PBEsol on HSE06 geometries gives an O vacancy with added 2 F (charge +2; 1.5 Å into the amorphous HfO2 from the interface; nearest its centre are F at 0.9 Å, F at 1.8 Å and Hf at 1.9 Å) in a stack of a-HfO2-coated a-InGa3Zn2O8 (remark: atoms' shifts narrowly missed their lab check; one small model of the interface; includes a wider rearrangement of the stack) an initial-state Hf 4f binding energy shift due to the defect, for a single atom 3.8 Å from the defect centre of 0.30 eV, an initial-state O 1s binding energy shift due to the defect, for a single atom 3.9 Å from the defect centre of 0.34 eV, an initial-state O 1s binding energy shift due to the defect, for a single atom 4.3 Å from the defect centre of 0.15 eV, an initial-state O 1s binding energy shift due to the defect, for a single atom 4.5 Å from the defect centre of 0.06 eV, an initial-state Zn 2p binding energy shift due to the defect, for a single atom 4.8 Å from the defect centre of 0.05 eV and an initial-state Zn 2p binding energy shift due to the defect, for a single atom 4.9 Å from the defect centre of 0.23 eV.
PBEsol on HSE06 geometries gives an O vacancy with added H (charge +3; 1.4 Å into the amorphous SiO2 from the interface; nearest its centre are H at 0.0 Å, O at 1.0 Å and O at 1.7 Å) in a stack of orthorhombic Hf0.5Zr0.5O2(100) on amorphous SiO2 (remark: atoms' shifts narrowly missed their lab check; one small model of the interface; the alloy is an ordered stand-in; includes a wider rearrangement of the stack; atoms move off their sites; the passivant doesn't stay bonded at the defect) an initial-state Hf 4f binding energy shift due to the defect, for a single atom 2.9 Å from the defect centre of 0.89 eV, an initial-state O 1s binding energy shift due to the defect, for a single atom 2.9 Å from the defect centre of 0.56 eV, an initial-state O 1s binding energy shift due to the defect, for a single atom 3.0 Å from the defect centre of 0.58 eV, a change in O 1s binding energy on introducing the defect (initial-state model, single-atom value, 3rd highest among 3 kinds of site 3.1 Å from the defect centre) of 0.58 eV, an initial-state ΔBE(O 1s) due to the defect (single atom, 2nd highest ΔBE of 3 site types 3.1 Å from defect center) of 0.67 eV and a defect-induced initial-state O 1s binding-energy shift for one atom 3.1 Å from the defect center (highest value among 3 site types at that distance) of 0.93 eV.
PBEsol on HSE06+D3(BJ) geometries predicts that an O vacancy (charge +2; 4.2 Å into the amorphous HfO2 from the interface; nearest its centre are O at 1.8 Å, Hf at 2.3 Å and O at 2.4 Å) in a stack of a-HfO2/1L-WS2 heterostructure (remark: atoms' shifts narrowly missed their lab check; one small model of the interface) has an initial-state Hf 4f binding energy shift due to the defect, for a single atom 3.3 Å from the defect centre of 0.27 eV, an initial-state Hf 4f binding energy shift due to the defect, for a single atom 3.5 Å from the defect centre of 0.21 eV and an initial-state O 1s binding energy shift due to the defect, for a single atom 3.6 Å from the defect centre of 0.20 eV.
PBEsol on HSE06 geometries predicts that Al on In's site with added H (charge +1; 1.0 Å into the amorphous HfO2 from the interface; nearest its centre are Al at 1.6 Å, H at 1.6 Å and O at 1.6 Å) in a stack of a-HfO2-coated a-In2O3 (remark: atoms' shifts narrowly missed their lab check; one small model of the interface) has an initial-state Hf 4f binding energy shift due to the defect, for a single atom 3.9 Å from the defect centre of 0.33 eV, an initial-state In 3d binding energy shift due to the defect, for a single atom 3.9 Å from the defect centre of 0.18 eV, an initial-state O 1s binding energy shift due to the defect, for a single atom 4.0 Å from the defect centre of 0.09 eV, an initial-state Hf 4f binding energy shift due to the defect, for a single atom 4.1 Å from the defect centre of 0.10 eV and an initial-state In 3d binding energy shift due to the defect, for a single atom 4.1 Å from the defect centre of 0.17 eV.